Calculated properties

Formula	Case	Method	Remark	Result
gaseous MoO2Cl(OH)⁻	doublet, anion of: chloro(hydroxo)dioxomolybdenum	ωB97X-D3(BJ)	-	ZPE 0.564 eV; min. harmonic vib. freq. 150 cm^-1; ω_max (harmonic) 3845 cm^-1
GaN in the P63mc structure containing 9.2×10²⁰ zinc impurities per cubic centimeter on 2.08% of the gallium lattice positions	periodic neutral impurities, r2SCAN lattice of the undoped host, spin-orbit coupling neglected	LAK on r2SCAN geometries	the same calculation in HSE06 missed its lab check	calculated shift in band-gap energy when the undoped host is given as many holes, balanced by a uniform negative background charge 0.020 eV; blue shift of the absorption edge of the undoped host at the same hole concentration in jellium 0.247 eV; hole effective mass from the plasma frequency (undoped host in jellium, same p) 1.47 m0; unscreened intraband plasma energy ħω_p of the undoped host cell charged with an equal number of holes in jellium 0.925 eV
pyridine adsorbed on bare anatase TiO2(101)	molecularly adsorbed at 0.86 per nm²	RPBE-D3//r2SCAN+rVV10	-	ΔE_ads (negative means binding) -1.14 eV
BN adsorbed on the Ir (111) facet	-	r2SCAN+rVV10//rev-vdW-DF2	the same calculation in rev-vdW-DF2 missed its lab check	formation energy relative to BH₃(g), NH₃(g) and H₂(g) -0.64 eV
unpassivated silicon (100) in the p(2×2) tilted-dimer structure	surface Si atom (bonded to 3 Si, and to O of the adsorbate; 0.3 Å below the adsorbate-free surface's top heavy atom) beside the adsorbed product of the step MoO2Cl2 → MoO2Cl* + Cl*, adsorption density 0.85 nm⁻²	r2SCAN+rVV10	the product may have lower forms	d_min(Si–Si) 2.35 Å; max. Si-Si bond distance 2.40 Å; r(Si_surf–O_ads) 1.67 Å
amorphous InGaZnO4	Ga atom (neighbours O at 1.80, 1.86, 1.86 and 1.92 Å; nearest metal Ga at 2.72 Å; 2.75 Å from the defect) at an O vacancy (charge +2; the missing O was bonded to 2 Ga and 1 Zn; nearest metals Ga at 1.6 Å, Zn at 1.9 Å, Zn at 2.5 Å, Ga at 2.8 Å and Zn at 3.1 Å)	HSE06 ΔSCF on r2SCAN geometries	not checked against measurements; a learned potential made the glass; includes a lasting rearrangement of the glass; without the cell's charged background, about 0.2 eV higher per unit of positive charge	Ga 2p core-level binding energy shift relative to the Ga average in the defect-free film 0.27 eV
amorphous Al₂O₃ surface with an OH density of 7.2 nm⁻²	reaction [C3H7O]* + Mo(CO)6 → [C3H7O]Mo(CO)5* + CO at a full inhibitor layer of isopropanol (bound by iPrOH + OH* → C3H7O* + H2O; 3.6 per nm²), less one molecule per cell,, cell footprint 1.11 nm², gas pressure set to 10 Pa	transition-state theory on optB88-vdW//r2SCAN+rVV10	not checked against measurements; one patch of a glass that a learned potential made; the slab has a lower form; with estimated vibrations	log10(net TOF / s⁻¹) at 150 °C, without competing reactions -7.3; log10(net TOF / s⁻¹) at 250 °C, without competing reactions -5.9; log10(net TOF / s⁻¹) at 350 °C, without competing reactions -5.0
isolated system of one neutral germanium atom and one neutral gold atom	for the lowest state found, signed by the polarity of the gold end	scalar-relativistic r2SCAN	-	electric dipole moment μ(r = 1.4 Å) -0.26 D; electric dipole moment μ(r = 1.5 Å) 0.00 D; electric dipole moment μ(r = 1.6 Å) 0.17 D; electric dipole moment μ(r = 1.8 Å) 0.31 D; electric dipole moment μ(r = 2 Å) 0.22 D; electric dipole moment μ(r = 2.2 Å) -0.08 D
zinc-blende ZnS(110), with one H2S for each top Zn, a third of them split into SH and H	surface S atom (bonded to H and Zn, and to Hf of the adsorbate; 0.3 Å below the adsorbate-free surface's top heavy atom; one of 2 alike) beside the adsorbed product of the step S-H* + HfCl4 → S-HfCl3* + HCl, adsorption density 0.82 nm⁻²	r2SCAN+rVV10	the surface is metastable, as it has a lower form; the product may have lower forms	sulfur–hydrogen bond length 1.34 Å; sulfur–zinc bond length 2.29 Å; r(S_surf–Hf_ads) 2.65 Å
aqueous cleavage of the Ti-N bond of Ti(OOH)(OH)2-NHTi(OH)3 (a cluster model of titanium nitride in peroxide) by H3PO4	pathway with the entering group first bound to the metal, at 1 M etchant with 3 more explicit waters	r2SCAN-D4/SMD//B3LYP-D4	this method missed its lab check; in ωB97M-V/SMD it lies below a neighboring minimum, so is no barrier from that side; includes the metal's uptake of water; the metal may hold too few waters; forms with a further bridge, which can be much lower, were left out	G(TS2) − G(separated reactants) for H transfer at 25 °C 6.0 kJ mol⁻¹
reaction WCl5(g) + 9/2 SiH2Cl2(g) → WSi2(s) + 5/2 SiCl2(g) + 9 HCl(g)	-	ωB97M-V with measured sublimation enthalpies and rev-vdW-DF2's formation energy of the solid	this method missed its lab check	ΔH_298K for the reaction 5.31 eV
isolated system of one neutral sodium atom and one neutral tellurium atom	most stable electronic state found, E = 0 for the dissociated atoms	scalar-relativistic CCSD(T)	not checked against measurements	interatomic potential at 2.2 Å -0.658 eV; interatomic potential at 2.4 Å -1.594 eV